DFT results

Calculations on one nickel atom on an unsupported 1H-WSe2 monolayer with two neighbouring columns of selenium removed with r2SCAN+rVV10 (remark: not checked against measurements; a trap on the path costs more to leave; assumes that the spin changes freely; leaving the opening costs more) yield a barrier to pass through the sheet from where it lands of 0.87 eV. Calculations on Li adatom on a free-standing graphene monolayer with one missing C atom with r2SCAN+rVV10 (remark: not checked against measurements) yield a barrier to pass through the sheet from where it lands of 2.77 eV. Calculations on one Al atom on free-standing 1L 1H-MoS2 with a 21.8°-misoriented 5-7 tilt boundary with S-S bonds with rev-vdW-DF2 on r2SCAN+rVV10 geometries (remark: not checked against measurements; a trap on the path costs more to leave; the highest hop lies on one face, not in the crossing; leaving the opening costs more) yield a barrier to pass through the sheet from where it lands of 0.26 eV. With rev-vdW-DF2, we obtain for one Rh atom on free-standing pristine monolayer 1H-TaS2 (remark: not checked against measurements; a trap on the path costs more to leave) a barrier to pass through the sheet from where it lands of 2.28 eV. With r2SCAN+rVV10, we obtain for single Co atom on free-standing monolayer 1H-WSe2 with a V_WSe6 vacancy complex (one W and its six Se neighbours missing) (remark: not checked against measurements; the empty opening is metastable; the atom falls into the opening, which then holds it; leaving the opening costs more) a barrier to pass through the sheet from where it lands of 0.00 eV. With r2SCAN+rVV10, we obtain for lone cesium atom on a free-standing one-layer 1T-PtSe2 membrane with one missing Se atom in the top face (remark: not checked against measurements) a barrier to pass through the sheet from where it lands (from above) of 5.67 eV and a barrier to pass through the sheet from where it lands (from below) of 5.20 eV. With rev-vdW-DF2 on r2SCAN+rVV10 geometries, we obtain for one Au atom on free-standing monolayer h-BN with a single B vacancy, at 2% biaxial tension (remark: not checked against measurements; assumes that the spin changes freely; leaving the opening costs more) a barrier to pass through the sheet from where it lands of 0.65 eV. With r2SCAN+rVV10, we obtain for isolated Hf atom on a suspended pristine 1H-WS2 monolayer (remark: not checked against measurements; a trap on the path costs more to leave; assumes that the spin changes freely) a barrier to pass through the sheet from where it lands of 3.27 eV. With HSE06+rVV10 on r2SCAN+rVV10 geometries, we obtain for one Re atom adsorbed on free-standing monolayer graphene with a pentagon-heptagon grain boundary of tilt angle 21.8° (remark: not checked against measurements; assumes that the spin changes freely) a barrier to pass through the sheet from where it lands of 3.51 eV. Calculations on single Rh atom on freestanding 1H-MoS2 monolayer with one S vacancy in the top S layer with RPBE on r2SCAN+rVV10 geometries (remark: not checked against measurements) yield a barrier to pass through the sheet from where it lands (from above) of 4.99 eV and a barrier to pass through the sheet from where it lands (from below) of 3.52 eV. With rev-vdW-DF2, we obtain for isolated Ir atom on a suspended pristine 1H-TaS2 monolayer (remark: not checked against measurements; a trap on the path costs more to leave) a barrier to pass through the sheet from where it lands of 2.20 eV. Calculations on one W atom on free-standing monolayer 1H-WSe2 with two neighbouring empty Se columns with r2SCAN+rVV10 (remark: not checked against measurements; leaving the opening costs more) yield a barrier to pass through the sheet from where it lands of 1.13 eV. With r2SCAN+rVV10, we obtain for one In atom on free-standing graphene with a divacancy rebuilt as three pentagons and three heptagons (remark: not checked against measurements) a barrier to pass through the sheet from where it lands of 7.19 eV. Calculations on Pt single atom on pristine 1T-phase HfSe2 monolayer, free-standing with r2SCAN+rVV10 (remark: not checked against measurements) yield a barrier to pass through the sheet from where it lands of 1.37 eV. Calculations on Cr single atom + 2 V_Se (adjacent, both top layer) in free-standing 1H-WSe2 monolayer with rev-vdW-DF2 on r2SCAN+rVV10 geometries (remark: not checked against measurements; assumes that the spin changes freely) yield a barrier to pass through the sheet from where it lands (from above) of 2.59 eV and a barrier to pass through the sheet from where it lands (from below) of 0.91 eV. Calculations on isolated Pt atom on a suspended pristine 1H-NbS2 monolayer with rev-vdW-DF2 (remark: not checked against measurements) yield a barrier to pass through the sheet from where it lands of 2.09 eV and a barrier to pass through the sheet from its deepest site of 2.22 eV.